Computed values

Calculations on CH4 on clean amorphous HfO2 (adsorbed as the whole molecule, 0.84 per square nanometre) with r²SCAN+rVV10 (remark: one small patch, and a learned potential made the glass) yield a shortest C-Hf bond length between adsorbate and surface of 2.77 Å and a largest C-H bond length change, adsorbed minus free molecule of 0.012 Å.